We ran HSE06 hybrid DFT on scheelite-type GeHfO4 and found that its calculated band gap is 6.21 eV.
When GeO3Sc (space group P-31m, no. 162) is calculated with r2SCAN meta-GGA, the calculated band gap is 3.28 eV.